Computed values

compound  symmetry  theory  result
C34H35N3O2  P1  r2SCAN+rVV10  effective electron mass at 5° to the a* axis 5.6 m_e; electron effective mass at 5° from the normal to the ac plane 22 m_e
CrFeAl2  Fm-3m  r2SCAN  free-carrier plasma frequency 4.59 eV; rms electron group velocity at E_F 4.87 ×10⁵ m/s; ρ_0 × λ 12.1 ×10⁻¹⁶ Ω m²; spin polarisation of the current -2 %
InAlN2  I-42d  r2SCAN  ∂E_g/∂p 27.3 meV/GPa; calculated dE_g/d ln V -4.74 eV; calculated hydrostatic deformation potential of the lowest direct gap (dE/d ln V) -4.74 eV; bulk modulus under hydrostatic loading 174 GPa
Cs2NaAuBr6  I4/mmm  r2SCAN+rVV10  mean Cs Bader volume 40.0 Å³; mean Na Bader volume 9.0 Å³; mean Au Bader volume 19.4 Å³; mean Br Bader volume 38.6 Å³
CaSb3O4Br3  I4mm  r2SCAN+rVV10  mean Ca Bader volume 12.2 Å³; mean Sb Bader volume 17.9 Å³; mean O Bader volume 12.5 Å³; mean Br Bader volume 31.4 Å³
Mn2TaGa  P4/mmm  r2SCAN  gallium 4p occupation number per atom 2.6; DOS-weighted average of E − E_F over occupied Ga 4p states -3.72 eV
VFeIr2  P4/mmm  r2SCAN  unscreened Drude plasma energy 5.40 eV; smallest principal Drude plasma energy ħω_p 4.84 eV; absorptance averaged over the solar spectrum in the opaque limit 35 %; VLT (10 nm film) 9 %; width of the hyperbolic region 0.00 eV; mean imaginary part of the interband dielectric function from 800 to 2500 nm 39
YCoB  P4/nmm  r2SCAN+rVV10  unscreened Drude plasma energy 3.90 eV; smallest principal Drude plasma energy ħω_p 3.74 eV; lowest-energy plasmon 7.78 eV; absorptance averaged over the solar spectrum in the opaque limit 49 %; VLT (10 nm film) 33 %; width of the hyperbolic region 0.00 eV
Ba2MnTaO6  C2/c  r2SCAN+U  elastic stiffness C11 294 GPa; elastic stiffness C12 94.0 GPa; elastic stiffness C13 84.0 GPa; elastic stiffness C22 250 GPa; elastic stiffness C23 73.9 GPa; elastic stiffness C33 293 GPa
SrCaAl2Si2N6  P1  r2SCAN  K_0 175 GPa
LaZrRh2  P4/mmm  r2SCAN  volume-normalised absorption cross-section of a small spherical particle in water over 400–700 nm 16 μm²/μm³; volume-normalised absorption cross-section of a small spherical particle in water over 700–1350 nm 5.1 μm²/μm³
Tl3NiMn2Cl9  P-3m1  r2SCAN+U shifted to the HSE06 gap  n_o(589 nm) 2.05; index of refraction along c at a wavelength of 589 nm 2.04
Ba2Mg2Sb2O  P63/mmc  r2SCAN+rVV10  valence-band separation E_v1 − E_v2 0.00 eV
Y3Pt3In2Sn  Amm2  r2SCAN  mean Y Bader volume 15.2 Å³; mean Pt Bader volume 27.8 Å³; mean In Bader volume 21.4 Å³; mean Sn Bader volume 22.9 Å³
Zr6NiSn2H10  P-62c  r2SCAN  tin 5p occupation number per atom 2.9; DOS-weighted average of E − E_F over occupied Sn 5p states -3.11 eV; hydrogen 1s occupation number per atom 1.1; DOS-weighted average of E − E_F over occupied H 1s states -6.62 eV
V4CNS2  P-3m1  r2SCAN  vanadium 3d occupation number per atom 3.7; DOS-weighted average of E − E_F over occupied V 3d states -2.74 eV; carbon 2p occupation number per atom 3.3; DOS-weighted average of E − E_F over occupied C 2p states -4.59 eV; nitrogen 2p occupation number per atom 4.2; DOS-weighted average of E − E_F over occupied N 2p states -5.59 eV